[transition-state theory on HSE06-D3(BJ)//r2SCAN+rVV10] amorphous Al₂O₃ surface bearing 7.2 OH groups per nm², MoO2Br2 adsorbed on a full inhibitor layer of bis(dimethylamino)dimethylsilane (bound by SiMe2(NMe2)2 + H* → SiC4H12N* + C2H7N; 1.8 per nm²), less one molecule per cell,, simulation cell cross-section 1.11 nm² (remark: not checked against measurements; one patch of a glass that a learned potential made; the slab has a lower form; with estimated vibrations): Arrhenius activation energy Ea,des for desorption of the intact molecule, T = 400 °C = 1.70 eV, log10 of the rate coefficient for molecular desorption in s⁻¹ at 250 °C = 2.1, log10 of the rate coefficient for molecular desorption in s⁻¹ at 400 °C = 5.7, log10 of the rate coefficient for molecular desorption in s⁻¹ at 550 °C = 8.0
[transition-state theory on r2SCAN+rVV10] dried amorphous SiO2, with strained, exposed Si and 1.4 free OH per nm², HfCl4 adsorbed on a full inhibitor layer of aniline (bound by aniline → C6H6N* + H*; 1.4 per nm²), less one molecule per cell,, 1.45 nm² cell (remark: not checked against measurements; one patch of a glass that a learned potential made; the slab has a lower form; with estimated vibrations): Arrhenius activation energy Ea,des for desorption of the intact molecule, T = 250 °C = 1.38 eV, base-10 logarithm of the Arrhenius A factor for non-dissociative desorption in s⁻¹ at 250 °C = 17.5, log10 of the rate coefficient for molecular desorption in s⁻¹ at 150 °C = 1.0, log10 of the rate coefficient for molecular desorption in s⁻¹ at 250 °C = 4.2, log10 of the rate coefficient for molecular desorption in s⁻¹ at 350 °C = 6.3
[transition-state theory on rev-vdW-DF2//r2SCAN+rVV10] Ru (0001), bare, (2,4-dimethylpentadienyl)(ethylcyclopentadienyl)ruthenium adsorbed on a full inhibitor layer of acetylacetone (enol) (bound by Hacac → C5H7O2* + ½ H2; 2.5 per nm²), less one molecule per cell,, simulation cell cross-section 1.57 nm² (remark: not checked against measurements; with estimated vibrations): Arrhenius activation energy Ea,des for desorption of the intact molecule, T = 250 °C = 0.77 eV, log10 of the rate coefficient for molecular desorption in s⁻¹ at 150 °C = 9.7, log10 of the rate coefficient for molecular desorption in s⁻¹ at 250 °C = 11.5, log10 of the rate coefficient for molecular desorption in s⁻¹ at 350 °C = 12.7
[transition-state theory on r2SCAN+rVV10] Mo (110), bare, bis(acetylacetonato)dioxomolybdenum adsorbed on a full inhibitor layer of acetylacetone (enol) (bound by Hacac → C5H7O2* + ½ H2; 3.3 per nm²), less one molecule per cell,, simulation cell cross-section 1.54 nm² (remark: not checked against measurements; the inhibitors move aside, over an unknown barrier; with estimated vibrations): Arrhenius activation energy Ea,des for desorption of the intact molecule, T = 250 °C = 3.06 eV, base-10 logarithm of the Arrhenius A factor for non-dissociative desorption in s⁻¹ at 250 °C = 22.2, log10 of the rate coefficient for molecular desorption in s⁻¹ at 150 °C = -14.2, log10 of the rate coefficient for molecular desorption in s⁻¹ at 250 °C = -7.2, log10 of the rate coefficient for molecular desorption in s⁻¹ at 350 °C = -2.5
[transition-state theory on HSE06-D3(BJ)//r2SCAN+rVV10] amorphous Si₃N₄ film surface with NH₂ and NH site densities of 4.3 and 4.3 nm⁻², respectively, 1,3-dimethylimidazol-2-ylidene adsorbed, simulation cell cross-section 1.16 nm² (remark: not checked against measurements; one patch of a glass that a learned potential made; the slab has a lower form): Arrhenius activation energy Ea,des for desorption of the intact molecule, T = 250 °C = 0.90 eV, log10 of the rate coefficient for molecular desorption in s⁻¹ at 150 °C = 5.6, log10 of the rate coefficient for molecular desorption in s⁻¹ at 250 °C = 7.7, log10 of the rate coefficient for molecular desorption in s⁻¹ at 350 °C = 9.0, log10 of the rate coefficient for molecular desorption in s⁻¹ at 450 °C = 10.0
[transition-state theory on r2SCAN+rVV10] bare W(110), bis(cyclopentadienyl)dimethylhafnium adsorbed on a full inhibitor layer of ethanol (bound by EtOH → C2H5O* + ½ H2; 6.7 per nm²), 1.48 nm² cell (remark: not checked against measurements; with estimated vibrations): Arrhenius activation energy Ea,des for desorption of the intact molecule, T = 250 °C = 0.50 eV, base-10 logarithm of the Arrhenius A factor for non-dissociative desorption in s⁻¹ at 250 °C = 17.8, log10 of the rate coefficient for molecular desorption in s⁻¹ at 150 °C = 11.8, log10 of the rate coefficient for molecular desorption in s⁻¹ at 250 °C = 13.0
[transition-state theory on ωB97M-V//r2SCAN+rVV10] amorphous Ta₂O₅ surface bearing 4.7 OH groups per nm², bis(dimethylamino)dimethylsilane adsorbed, simulation cell cross-section 1.27 nm² (remark: not checked against measurements; one patch of a glass that a learned potential made; the slab has a lower form): Arrhenius activation energy Ea,des for desorption of the intact molecule, T = 250 °C = 1.26 eV, log10 of the rate coefficient for molecular desorption in s⁻¹ at 150 °C = 5.3, log10 of the rate coefficient for molecular desorption in s⁻¹ at 250 °C = 8.2, log10 of the rate coefficient for molecular desorption in s⁻¹ at 350 °C = 10.1, log10 of the rate coefficient for molecular desorption in s⁻¹ at 450 °C = 11.5
[transition-state theory on r2SCAN+rVV10] bare TiN(100) slab, bis(ethylcyclopentadienyl)ruthenium adsorbed on a full inhibitor layer of 1,3-dimethylimidazol-2-ylidene (bound by IMe → C5H7N2* + ½ H2; 3.4 per nm²), less one molecule per cell,, simulation cell cross-section 1.78 nm² (remark: not checked against measurements; with estimated vibrations): Arrhenius activation energy Ea,des for desorption of the intact molecule, T = 250 °C = 0.86 eV, base-10 logarithm of the Arrhenius A factor for non-dissociative desorption in s⁻¹ at 250 °C = 18.2, log10 of the rate coefficient for molecular desorption in s⁻¹ at 150 °C = 7.9, log10 of the rate coefficient for molecular desorption in s⁻¹ at 250 °C = 9.9, log10 of the rate coefficient for molecular desorption in s⁻¹ at 350 °C = 11.2
[transition-state theory on HSE06-D3(BJ)//r2SCAN+rVV10] amorphous HfO2 with 6.7 OH per nm², (cyclopentadienyl)tris(dimethylamido)hafnium adsorbed on a full inhibitor layer of ethanethiol (bound by EtSH + OH* → C2H5S* + H2O; 3.3 per nm²), 1.19 nm² cell (remark: not checked against measurements; one patch of a glass that a learned potential made; with estimated vibrations): Arrhenius activation energy Ea,des for desorption of the intact molecule, T = 250 °C = 0.89 eV, log10 of the rate coefficient for molecular desorption in s⁻¹ at 150 °C = 8.4, log10 of the rate coefficient for molecular desorption in s⁻¹ at 250 °C = 10.5, log10 of the rate coefficient for molecular desorption in s⁻¹ at 350 °C = 11.9